We ran r2SCAN on Cu₄MgMnZn₂ in P4/mmm, No. 123 and found that its formation energy is -0.08 eV per atom.
When AgAlMgSc in F4̄3m, No. 216 is calculated with r2SCAN, the wavelength (dip in reflectance) is 470 nm and the reflectance (dip in reflectance) is 38 %.